DFT results

Q: What does DFT (r2SCAN) give for BaCa2SeO6 (R-3) (+2% biaxial strain in the (0001) plane, other dimensions held) (remark: without LO-TO splitting)?
A: The highest zone-center phonon frequency is 656 cm-1.

Task: estimate the DFT (r2SCAN) result for Ga4In2PSb5 (P3m1, No. 156) (+1.2% (11-20) biaxial strain) (remark: without LO-TO splitting).
Answer: highest zone-center phonon frequency 335 cm-1